Simulation summary

Formula & Symmetry & System & measured & Theory & Remark & Result \\
\hline
ilmenite-type LiNbO3 & R-3 & neutral Nb-on-Li antisite, 40-atom cell & - & PBEsol & doubtful & maximum local spin moment 0.408 Bohr magnetons \\
B2 MgAg & Pm-3m & In substituting for Mg, 1 in 16 & - & PBE & - & electronic DOS in a window of about ±0.4 eV centered on the Fermi energy 0.287 states/eV per atom \\
sphalerite (ZnS) & - & (110) surface plane, thickness t = 5.7 Å & bulk ZnS (β, F-43m): band gap = 3.66 eV & PBE0@PBE & - & calculated band gap 4.28 eV \\
Al₄CuRu & P4/mmm, tetragonal & (101) surface plane, thickness t = 13.4 Å & - & PBE & - & workfunction 4.33 eV \\